DFT results

* HfGeTe4 [Pmn21]: HSE06+D3 magnetic moment per atom 0.0 Bohr magnetons per atom
* Nb2BS [P63/mmc]: DFT-r2SCAN magnetic moment per atom 0.0 Bohr magnetons per atom
* monoclinic Na2MgSiS4 [C2, monoclinic]: DFT-r2SCAN magnetic moment per atom 0.0 Bohr magnetons per atom
* CsHgF [P4/nmm]: DFT-HSE06 magnetic moment per atom 0.0 Bohr magnetons per atom
* tetragonal ScNb4GaB2 [I4/mcm, tetragonal]: DFT-r2SCAN (remark: the magnetic order is undecided) magnetic moment per atom 0.2 Bohr magnetons per atom
* orthorhombic Ba3TaCuAs4 [Pmc21, orthorhombic]: DFT-HSE06 magnetic moment per atom 0.0 Bohr magnetons per atom
* orthorhombic YGeH [Cmcm, orthorhombic]: DFT-r2SCAN magnetic moment per atom 0.0 Bohr magnetons per atom
* cubic V6RhSi [Pm-3, cubic]: DFT-r2SCAN magnetic moment per atom 0.0 Bohr magnetons per atom
* triclinic Ba3Sr2Ge3 [P1, triclinic]: DFT-r2SCAN magnetic moment per atom 0.0 Bohr magnetons per atom
* MnZrN2 [P2/c]: DFT-r2SCAN magnetic moment per atom 0.0 Bohr magnetons per atom
* hexagonal ThRh3Ga2 [P6/mmm, hexagonal]: r2SCAN+rVV10 magnetic moment per atom 0.0 Bohr magnetons per atom
* B2 TiPt: DFT-r2SCAN magnetic moment per atom 0.0 Bohr magnetons per atom